Q: What does r²SCAN give for the Fe_Ni defect in NiSi in Pnma, orthorhombic (remark: not checked against measurements)?
A: The formation energy relative to that of Fe's most stable site (extreme Ni-rich limit, where a native defect costs no energy) is 0.28 eV, the formation energy relative to that of Fe's most stable site (extreme Si-rich limit, where a native defect costs no energy) is 0.00 eV and the formation energy relative to that of Fe's most stable site (chemical potentials midway between their two extremes) is 0.00 eV.